First-principles data

We ran LAK on r²SCAN geometries on an O atom (bonded to 3 In and 1 Zn; 3.35 Å from the defect) at an O vacancy (charge +2; the missing O was bonded to 2 In and 1 Zn; nearest metals In at 2.2 Å, Zn at 2.3 Å, In at 2.4 Å, Ga at 3.2 Å and In at 3.5 Å) in a-InGaZnO₄ (low density, 4.75 g/cc) (remark: such values missed their lab check; a learned potential made the glass; includes a lasting rearrangement of the glass) and found that its ¹⁷O C_Q is -2.12 MHz.